First-principles data

* gas-phase formation of In(CH3)2I and SiH2ICH3 from In(CH3)3 and SiH2I2 via ligand exchange: transition-state theory with Eckart tunneling on PBE0-D3(BJ)//ωB97X-D3(BJ) (remark: not checked against measurements) log₁₀ of the rate coefficient in cm³ molecule⁻¹ s⁻¹ at 100 °C in the high-pressure limit -24.2, log₁₀ of the rate coefficient in cm³ molecule⁻¹ s⁻¹ at 200 °C in the high-pressure limit -22.4, log₁₀ of the rate coefficient in cm³ molecule⁻¹ s⁻¹ at 300 °C in the high-pressure limit -21.2, log₁₀ of the rate coefficient in cm³ molecule⁻¹ s⁻¹ at 400 °C in the high-pressure limit -20.4
* gas-phase protolysis Rh(acac)3 + HCl → Rh(acac)2Cl + Hacac, Hacac: acetylacetone (enol), acac: acetylacetonate: transition-state theory with Eckart tunneling on r2SCAN-D4//ωB97X-D3(BJ) (remark: the same calculation in ωB97M-V missed its lab check on rates) log₁₀ of the rate coefficient in cm³ molecule⁻¹ s⁻¹ at 100 °C in the high-pressure limit -25.8, log₁₀ of the rate coefficient in cm³ molecule⁻¹ s⁻¹ at 200 °C in the high-pressure limit -23.1, log₁₀ of the rate coefficient in cm³ molecule⁻¹ s⁻¹ at 300 °C in the high-pressure limit -21.3, log₁₀ of the rate coefficient in cm³ molecule⁻¹ s⁻¹ at 400 °C in the high-pressure limit -20.1
* gas-phase protolytic ligand exchange between WCl5 and (CH3)3CNH2 forming W((CH3)3CNH)Cl4 and HCl: transition-state theory with Eckart tunneling on PBE0-D3(BJ)//ωB97X-D3(BJ) (remark: the same calculation in ωB97M-V missed its lab check on rates; strong spin-orbit coupling is left out) log₁₀ of the rate coefficient in cm³ molecule⁻¹ s⁻¹ at 100 °C in the high-pressure limit -16.3, log₁₀ of the rate coefficient in cm³ molecule⁻¹ s⁻¹ at 200 °C in the high-pressure limit -16.1, log₁₀ of the rate coefficient in cm³ molecule⁻¹ s⁻¹ at 300 °C in the high-pressure limit -15.9, log₁₀ of the rate coefficient in cm³ molecule⁻¹ s⁻¹ at 400 °C in the high-pressure limit -15.7
* gas-phase protolysis Rh(cod)Cp + CH3OH → Rh(CH3O)(cod) + CpH, cod: 1,5-cyclooctadiene: transition-state theory with Eckart tunneling on PBE0-D3(BJ)//ωB97X-D3(BJ) (remark: the same calculation in ωB97M-V missed its lab check on rates) log₁₀ of the rate coefficient in cm³ molecule⁻¹ s⁻¹ at 100 °C in the high-pressure limit -31.3, log₁₀ of the rate coefficient in cm³ molecule⁻¹ s⁻¹ at 200 °C in the high-pressure limit -27.0, log₁₀ of the rate coefficient in cm³ molecule⁻¹ s⁻¹ at 300 °C in the high-pressure limit -24.7, log₁₀ of the rate coefficient in cm³ molecule⁻¹ s⁻¹ at 400 °C in the high-pressure limit -23.2